Calculated properties

Crystal  Space group  Case  Functional  Remark  Result
*SiBr3CH3 → *SiBr3 + *CH3 on the Si-terminated (10-12) facet of TaSi2  -  -  rev-vdW-DF2  not checked against measurements  energy of reaction with all species adsorbed separately -0.66 eV
amorphous InGaZnO4  -  O atom (bonded to 2 In and 1 Ga; 3.38 Å from the defect) at an O vacancy (charge 0; the missing O was bonded to 1 In, 1 Ga and 1 Zn; nearest metals In at 1.6 Å, Ga at 1.7 Å, Zn at 2.2 Å, Zn at 3.0 Å and Ga at 3.6 Å)  DFT (r2SCAN)  not checked against measurements; a learned potential made the glass; with the core hole its sign may differ  initial-state ΔBE(O 1s) vs. the O mean in the defect-free film 0.23 eV; initial-state O 1s core-level binding energy shift relative to the same atom in the defect-free structure -0.03 eV
gaseous AsHEt  -  name: ethylhydridoarsenic  ωB97M-V//ωB97X-D3(BJ)  -  weight of As-centered 4p orbitals in the vertical-ionization hole orbital 95 %; weight of H-centered 1s orbitals in the vertical-ionization hole orbital 4 %; RMS radius of the vertically ionized orbital 1.6 Å
bare C54-phase TiSi2(001)  -  reaction HfCp(NMe2)3 → Hf(C5H5)(NMe2)2* + NMe2* (HfCp(NMe2)3 = (cyclopentadienyl)tris(dimethylamido)hafnium), 1.57 nm² cell, gas at 10 Pa  transition-state theory on r2SCAN+rVV10  this method missed its lab check on sticking probabilities; a higher saddle may lie on the way; other bonds change too; the adsorbed molecule has a nearly broken bond; the product can fall back, so it assumes a further step that takes 1 s; the slab has a lower form  log10 of the net rate per site in s⁻¹ at 150 °C, ignoring competing reactions 3.2; log10 of the net rate per site in s⁻¹ at 250 °C, ignoring competing reactions 2.4; log10 of the net rate per site in s⁻¹ at 350 °C, ignoring competing reactions 1.7; log10 of the net rate per site in s⁻¹ at 450 °C, ignoring competing reactions -0.7
amorphous In-Ga-Zn oxide (In:Ga:Zn = 1:1:2)  -  H atom (of a hydroxyl; nearest O at 0.970 and 2.63 Å; its O has Zn at 2.01 Å (which has 4 O), Zn at 2.08 Å (5 O), In at 2.36 Å (6 O)) at interstitial H (charge +1; as a hydroxyl; nearest metals Zn at 2.4 Å, Zn at 2.6 Å, Zn at 2.9 Å, In at 2.9 Å and In at 3.4 Å)  HSE06 on r2SCAN geometries  such values missed their lab check, which had only other elements; a learned potential made the glass  ²H NMR quadrupolar coupling parameter C_Q 0.294 MHz; electric-field-gradient (EFG) asymmetry η 0.02
In-Ga-O in the amorphous phase (In:Ga at. ratio 1:5)  -  O atom (bonded to 1 In and 2 Ga; 2.53 Å from the defect) at an O vacancy holding one H (charge +1; as H on metal; the missing O was bonded to 3 Ga; nearest metals Ga at 1.8 Å, Ga at 2.2 Å, Ga at 2.3 Å, Ga at 2.8 Å and Ga at 3.4 Å)  DFT (r2SCAN)  such values missed their lab check; a learned potential made the glass  ¹⁷O NMR quadrupolar coupling parameter C_Q 4.48 MHz; electric-field-gradient (EFG) asymmetry η 0.77
an isolated pair of neutral Ir atoms  -  lowest electronic state found, head-on collision, by centre-of-mass energy  scalar-relativistic Hartree-Fock  not checked against measurements; lacks spin-orbit coupling, which matters here  r_min at 1 eV 2.076 Å; r_min at 3 eV 1.942 Å; r_min at 10 eV 1.727 Å; r_min at 30 eV 1.481 Å; r_min at 100 eV 1.231 Å; r_min at 300 eV 1.007 Å
the gas-phase dissociation AuCl(CO) → AuCl + CO  -  -  r2SCAN-D4//ωB97X-D3(BJ)  not checked against measurements  energy required to break the bond at T = 0 K 2.73 eV
beta-SiC  -  Ca_Si center  hybrid DFT (HSE06)  -  nearest-neighbour Ca–C distance, charge state +1 2.25 Å; Δr(Ca) from the lattice site, q = +1 0.01 Å; nearest-neighbour Ca–C distance, charge state 0 2.24 Å; Δr(Ca) from the lattice site, q = 0 0.18 Å; nearest-neighbour Ca–C distance, charge state -1 2.22 Å; Δr(Ca) from the lattice site, q = -1 0.16 Å
layered hexagonal Al0.67Sc0.33N held planar, containing substitutional oxygen on 6.25% of anion sites compensated by vacancies on 2.08% of cation sites  -  stress-free, one quasi-random Al31Sc16N45O3 cell  r2SCAN+rVV10  -  volume per cation 21.77 Å³; c/a ratio 1.249
amorphous HfF4  -  reaction Hf* + 4 F* + CH4(g) → Hf vacancy + HfF3(CH3)(g) + HF(g) at a top Hf atom (originally bonded to 6 F), 1.39 nm² cell  r2SCAN+rVV10  this method missed its lab check on which materials etch; one site of one small amorphous model  ΔE_rxn per atom removed (overall reaction) 5.27 eV
low quartz (SiO2)  -  Cr_Si center, charge -1, spin 3/2, about C2 symmetry, nucleus: O with 1 Si at 1.58 Å and 1 Cr at 1.83 Å, 1.83 Å from the atom with the most spin, mean of 2 alike  hybrid DFT (HSE06)  -  principal component of A(¹⁷O) with the smallest absolute value -0.04 MHz; oxygen-17 hyperfine interaction tensor eigenvalue with the middle absolute value -0.46 MHz; largest-magnitude principal value of the ¹⁷O hyperfine tensor 5.46 MHz; core-polarization contribution to the ¹⁷O isotropic hyperfine coupling constant 0.95 MHz
gaseous GeF4(NCMe)  -  name: (acetonitrile)tetrafluorogermanium  ωB97M-V//ωB97X-D3(BJ)  -  E⁺(R_cation) − E⁺(R_neutral) for a cation made of weakly interacting fragments -1.47 eV
LuSi  Cmcm  Lu_i center  RPBE  the same calculation in r2SCAN missed its lab check on diffusion in compounds; its lowest form is Lu on Si's site plus Si interstitial  energy barrier for migration in the a direction, Em 1.22 eV; Ea for diffusion ∥ a, including the formation energy, stoichiometric material at 300 °C 7.37 eV; migration energy along a, referenced to the lowest-energy metastable state on the migration path 0.66 eV; activation energy for migration along [010] 1.86 eV; Qb (formation plus migration), stoichiometric composition at 300 °C 8.01 eV; migration energy along b, referenced to the lowest-energy metastable state on the migration path 1.30 eV
monoclinic HfO2  -  N_i center, charge 0, spin 1/2, about C1 symmetry, nucleus: Hf with 7 O at 2.09 to 2.29 Å and 1 N at 2.19 Å, 2.19 Å from the atom with the most spin  r2SCAN on HSE06 geometries  -  spin-up minus spin-down electron count in the atom's Voronoi cell -0.004 electrons
CsCl-type ScAl(110) with 7.8 O atoms/nm², randomly deposited and annealed  -  mean of 2 samples, 128 Å² surface cell  LAK + Boltzmann transport  the same calculation in r2SCAN missed its lab check on pure metals; the bare face reconstructs in this cell  diffusivity of surface scattering, 1 - p (0 if perfectly specular) 0.538; excess resistivity × film thickness per surface, thick-film limit, mean over current directions 20.70 μΩ cm nm; resistivity size-effect coefficient per surface, Δρ × t, thick-film limit, transport along [001] 20.19 μΩ cm nm; resistivity size-effect coefficient per surface, Δρ × t, thick-film limit, transport along [1-10] 21.20 μΩ cm nm
cubic Y2O3  -  Na_i center, with the pure elements as reservoirs  r2SCAN with HSE06 band edges  a lower state may be missing; not checked against measurements  E_form (EF at midgap) 0.55 eV; defect charge state q (EF at midgap) 1 e
AlH(CH2)(CH3) + H2 abstraction channel of the gas-phase H + AlH(CH3)2 reaction  -  -  transition-state theory with Eckart tunneling on PW6B95-D3(BJ)//ωB97X-D3(BJ)  -  log₁₀ of the second-order rate constant (cm³ molecule⁻¹ s⁻¹) in the infinite-pressure limit at 100 °C -13.3; log₁₀ of the second-order rate constant (cm³ molecule⁻¹ s⁻¹) in the infinite-pressure limit at 200 °C -12.8; log₁₀ of the second-order rate constant (cm³ molecule⁻¹ s⁻¹) in the infinite-pressure limit at 300 °C -12.4; log₁₀ of the second-order rate constant (cm³ molecule⁻¹ s⁻¹) in the infinite-pressure limit at 400 °C -12.0
gaseous SiHMe(OEt)2  -  name: diethoxy(methyl)silane (DEMS)  B2GP-PLYP-D3(BJ)//ωB97X-D3(BJ)  not checked against measurements  ionization energy without geometry relaxation 10.36 eV; IP_ad 9.34 eV
amorphous In-Zn oxide (In:Zn = 1:1)  -  In atom (bonded to 5 O and 1 H; to 6 O without the defect; 1.98 Å from the defect) at an O vacancy holding two H (charge 0; as two H on metals; the missing O was bonded to 4 In; nearest metals In at 2.1 Å, In at 2.1 Å, In at 2.3 Å, In at 2.5 Å and In at 3.5 Å)  HSE06 on r2SCAN geometries  such values missed their lab check, which had only other elements; a learned potential made the glass; includes a lasting rearrangement of the glass  ¹¹⁵In NQCC (C_Q) -188 MHz
single gas-phase pair of neutral Sn and Sb atoms  -  lowest electronic state found, relative to the separate atoms  scalar-relativistic LDA  not checked against measurements  potential energy of interaction with the atoms 0.8 Å apart 718.9 eV; potential energy of interaction with the atoms 0.9 Å apart 458.2 eV; potential energy of interaction with the atoms 1 Å apart 289.6 eV; potential energy of interaction with the atoms 1.1 Å apart 183.2 eV; potential energy of interaction with the atoms 1.2 Å apart 116.8 eV; potential energy of interaction with the atoms 1.3 Å apart 75.08 eV
Ge–Ge bond oxidation in GeH2(GeH3)-GeH3 (a germanium cluster model) by HOCl in aqueous solution  -  3 further explicit waters, etchant at 1 mol/L, one-step oxidation  B3LYP-D4/C-PCM  this method missed its lab check; B3LYP-D4 and ωB97M-V disagree, so the saddle may be misplaced; ωB97M-V's barriers for Ge and SiGe are far above those from measured etch rates  free energy difference at 25 °C between the two points that fix the ωB97M-V barrier (upper minus lower) 106.1 kJ/mol
non-crystalline Ga2O3  -  O atom (bonded to 3 Ga; 3.22 Å from the defect) at an O vacancy holding one H (charge -1; as H on metal; the missing O was bonded to 3 Ga; nearest metals Ga at 1.1 Å, Ga at 1.6 Å, Ga at 2.5 Å, Ga at 3.1 Å and Ga at 3.4 Å)  LAK on r2SCAN geometries  such values missed their lab check; a learned potential made the glass; metals trap two of the electrons, and in HSE06 such forms are almost never as stable as charge +1  ¹⁷O NMR quadrupolar coupling parameter C_Q 5.66 MHz
glassy Al2SiO5  -  one triplet O2 molecule, at one cell's lowest site, centred 2.49 Å from the nearest atom of the undisturbed glass, closest contact O to Al 2.22 Å  rev-vdW-DF2 on r2SCAN+rVV10 geometries  not checked against measurements; a learned potential made the glass; the search can miss sites where the gas takes an electron or reacts  gas insertion energy E_ins (w.r.t. the free gas, negative for binding) 0.14 eV